{"formula": "AgCuCl2", "sg": "P2/m", "xc": "r²SCAN+rVV10", "net spin moment [μB/atom]": 0.0}
{"formula": "SnLa2S5", "sg": "#55", "xc": "r2SCAN", "electronic dielectric permittivity εel (r2SCAN meta-GGA)": 9.81}
{"formula": "BaLi2F4", "sg": "#122", "xc": "HSE06", "calculated Eg (direct) [eV]": 8.84}
{"formula": "AlCu4Sc", "sg": "#216", "xc": "r2SCAN", "ρ [g/cc]": 6.62, "energy above the convex hull of competing phases [meV per atom]": -16, "E_coh per atom [eV/atom]": 4.17, "density of states at the Fermi level [per eV per atom]": 0.12}